Simulation summary

r2SCAN + harmonic transition-state theory run on TiSi₂ in Cmcm, #63, interstitial phosphorus (Pᵢ) diffusion, ground state P_Si with the Si atom pushed out, slow axis [010] (remark: not checked against measurements; the lowest interstitial has a host atom off its site, which may take a high barrier to reach; in the undisturbed crystal it would dissolve less, bind to vacancies more strongly and perhaps move faster; one saddle of the network is mostly a move of host atoms, with an assumed prefactor; a lower path may have been missed; most of the impurity would be trapped at vacancies, so a measured diffusivity would be lower; reaching this path from the most stable site may cost more) finished: base-10 logarithm of the diffusivity D (m²/s) at 100 °C = -26.6, base-10 logarithm of the diffusivity D (m²/s) at 400 °C = -17.7, base-10 logarithm of the diffusivity D (m²/s) at 800 °C = -13.7, diffusion E_a (local Arrhenius slope, 400 °C) = 1.46 eV, log₁₀ of the diffusivity prefactor in m²/s at 400 °C = -6.8